Crystal; Theory; Remark; Result
2D heterostructure ScOBr/ZrSeS; r²SCAN+rVV10 with HSE06 band edges; this method failed a lab check: barrier for holes; valence band offset (ZrSeS relative to ScOBr) 1.82 eV
orthorhombic GeSe(100) covered by tetragonal Cu2HgSiTe4(110); r²SCAN+rVV10 with HSE06 band edges; -; "valence band offset (Cu2HgSiTe4 relative to GeSe) 0.173 eV; conduction band offset (Cu2HgSiTe4 relative to GeSe) -0.465 eV"